Calculated properties

Compound & Symmetry & Method & Remark & Result \\
\hline
Sr2AgAuP2 & Pmma & r2SCAN+rVV10 & - & density 6.57 g/cm³; energy above competing phases 5 meV/atom; cohesive energy 3.96 eV/atom \\
orthorhombic K3GaAs2 & Ibam, no. 72 & DD-r2SCANH with spin-orbit coupling & - & theoretical band gap 1.6 eV \\
tetragonal EuRh2Si2 & I4/mmm, no. 139 & r2SCAN & - & shear modulus 86 GPa; Young's modulus 209 GPa \\
orthorhombic LaCu2Ag3H2 & Cmmm, no. 65 & r2SCAN & - & density 8.18 g/cm³; cohesive energy 3.22 eV/atom; states at Fermi level 0.422 per eV per atom \\
trigonal Li2ZrN2 & P-3m1, no. 164 & an optimally tuned hybrid with spin-orbit coupling & - & theoretical band gap 2.8 eV \\
monoclinic ordered K0.5Na0.5MnO2 & C2/m, no. 12 & r2SCAN+U+rVV10 & - & magnetic moment 0.0 μB per atom \\
triclinic Na2CuFe3O8 & P1, no. 1 & r2SCAN & - & theoretical least direct gap 0.38 eV \\
cubic TmN & Fm-3m, no. 225 & HSE06 & 4f levels left out & theoretical band gap 1.0 eV \\